First-principles data

## monoclinic Ga₂O₃, nickel-on-gallium substitution (Ni(Ga)), charge -1, spin 1, on the Ga site with 6 O at a mean 2.00 Å, about Cs symmetry, nucleus: Ni with 6 O at 2.01 to 2.14 Å, part of the defect and with the most spin
r2SCAN on HSE06 geometries results
remark: transition-metal guests' couplings missed their lab check; the orbital term is left out, and may be large
⁶¹Ni anisotropic hyperfine interaction constant b (A∥ = a + 2b): 3.14 MHz